Calculated properties

| Crystal | Symmetry | Functional | Remark | Energy of formation [eV per atom] |
|---|---|---|---|---|
| Nb4CN | I-4m2 | PET-OMAD-S (machine-learned potential) | - | -0.74 |
| Zn2Si2P3As | C2 | GGA-PBEsol | - | -0.28 |
| CaMg3Rh4N4 | I-42m | MS-B86bl | - | -0.17 |
| AuAgNi8 | P2/m | r²SCAN+rVV10 | - | 0.18 |
| ZnCd2PbSe4 | Pm | SevenNet-0 (machine-learned potential) | - | -0.57 |
| Mn4Ni3Co | Im-3m | GGA-PBEsol | - | 0.05 |
| CuGe2P3 | Imm2 | DFT-LDA | doubtful: it includes the strain energy of another functional's geometry | -0.11 |
| Ti2Pt2GeSi | R3m | DFT-LDA | doubtful: it includes the strain energy of another functional's geometry | -0.93 |
| W2VC2Si | Amm2 | r²SCAN+SOC | doubtful: it includes the strain energy of another functional's geometry | -0.09 |
| PdNb | P4/mmm | TPSS | - | -0.31 |
| Ga6ZnAg | P4/mmm | GGA-PBEsol | - | 0.04 |
| V4N2PAs | P-6m2 | MACE-MPA-0 (machine-learned potential) | - | -0.86 |